DFT results

With r2SCAN, from the Fermi surface, we obtain for Ir4CdB3 (Pmmm) a mean plasma frequency of 5.23 eV. With r2SCAN+rVV10, we obtain for γ-PdCl2 (P21/c) (gap: HSE06, wavelength: 589, thickness: 500) a calculated Kane energy of the transition across the least direct gap of 0.00 eV. Calculations on orthorhombic Ge₂Li₂O₅ (Ccc2, orthorhombic) (temperature: 300) with Boltzmann equation in PET-MAD, on a structure that the potential relaxed and DFT didn't yield a mean lattice thermal conductivity at 300 K by the Boltzmann equation in a learned potential of 3.17 W/(m K), a mean lattice thermal conductivity with one isotope of each element at 300 K by the Boltzmann equation in a learned potential of 3.20 W/(m K), a mean width of the phonons, as a share of their frequency, at 300 K by the Boltzmann equation in a learned potential of 4.9 %, a share of the lattice thermal conductivity that is tunnelling between modes at 300 K by the Boltzmann equation in a learned potential of 14 %, a share of the heat-carrying phonons' scattering that is by four-phonon collisions at 300 K by the Boltzmann equation in a learned potential of 32 % and a free path beyond which half of the heat is carried at 300 K by the Boltzmann equation in a learned potential of 24.3 nm. With r2SCAN+rVV10, we obtain for rhombohedral GeLi₂O₆W (R3, rhombohedral) a density of 6.02 g/cm³, an energy above competing phases of 74 meV/atom and a cohesive energy of 5.49 eV/atom. Calculations on hexagonal BF₃N₃Y₃ (P6₃/m, hexagonal) with DFT-r2SCAN yield a volume of 12.4 Å³ per atom. With DFT-r2SCAN, we obtain for NaMgH3 (R-3c) a density of 1.52 g/cm³ and a cohesive energy of 2.26 eV/atom. With a learned potential, harmonic, on a structure that the potential relaxed and DFT didn't, we obtain for tetragonal AlNaO₄Si (I4̄, tetragonal) a lowest optical phonon at Γ (negative if imaginary) by a learned potential of 126 cm⁻¹, a highest phonon at Γ without the LO shift by a learned potential of 987 cm⁻¹, a lowest phonon among the waves that double the cell (negative if imaginary) by a learned potential of 22 cm⁻¹, a most imaginary phonon (negative, or 0 if there is none) by a learned potential of 0 cm⁻¹, a top of the phonon spectrum by a learned potential of 1115 cm⁻¹ and a mean phonon frequency by a learned potential of 478 cm⁻¹. Calculations on tetragonal Ca₂LiSi₂ (P4/mbm, tetragonal) with r2SCAN with the coupling to phonons yield a Sommerfeld coefficient γ in r2SCAN of 3.67 mJ/(mol K²). Calculations on AgRhS2 (P21/m) with DFT-r2SCAN (remark: without LO-TO splitting) yield a highest zone-center phonon of 397 cm⁻¹. With DFT-HSE06, we obtain for rhombohedral Cl₂CsF₄K (R3̄m, rhombohedral) a magnetic moment of 0.00 μB per atom. With DFT-r2SCAN, we obtain for antiferroelectric NaCN (Pmmn) an electronic permittivity of 2.20, a lowest optical vibration of 62 cm⁻¹, a highest vibration at Γ, with the longitudinal shift of 2155 cm⁻¹ and a frequency of Na in step with its own copies of 162 cm⁻¹. With r2SCAN+rVV10, we obtain for trigonal P₄S₆Se₅W₄ (P3, trigonal) a calculated Kane energy of the transition across the least direct gap of 2.77 eV. With r2SCAN+rVV10, we obtain for rhombohedral Bi₂I₂Mg (R3̄m, rhombohedral) a formation energy of -0.68 eV per atom. With r2SCAN+rVV10, we obtain for tetragonal IPZn₂ (I4̄2d, tetragonal) a hydrostatic piezoelectric coefficient of 0.0 pC/N, a largest piezoelectric shear coefficient of 11.5 pC/N and a largest coupling of a shear thickness vibration of 3.0 %. With r2SCAN+rVV10, we obtain for monoclinic CsHgS₃Sc (P2₁/m, monoclinic) a density of 4.67 g/cm³ and a cohesive energy of 3.84 eV/atom. Calculations on orthorhombic KNbO₆W (Ima2, orthorhombic) with DFT-HSE06 yield a calculated band gap of 4.72 eV.